Calculated properties

Compound	System	Method	Remark	Result
hydroxylated α-cristobalite SiO2(101) (4.9 OH/nm², single silanols)	etch step (*O)3Sn(OH) + HF(g) → (*O)3SnF + H2O(g) (HF replacing OH; Sn in place of the reacting Si atom), simulation box with 1.63 nm² in-plane area	HSE06-D3(BJ)//r²SCAN+rVV10	r2SCAN+rVV10 missed its lab check on barriers; a higher saddle may lie on the way; the saddle covers only a later part of the step	activation barrier with respect to the path's initial configuration 0.21 eV; transition-state energy minus the sum of the isolated reactant energies -0.67 eV; overall activation energy (maximum energy rise from any state to any later state, desorption included) 0.78 eV
otherwise clean Si(001)-2×1, calculated in a cell of four dimers	reaction H* + H* → H2(g) (recombinative desorption) at the two atoms of one dimer (Si-H and Si-H), slab model with a 1.18 nm² lateral cell	rev-vdW-DF2//r²SCAN+rVV10	r2SCAN+rVV10 missed its lab check on barriers	E_act 2.32 eV; E_b,rev referenced to the adsorbed products 0.56 eV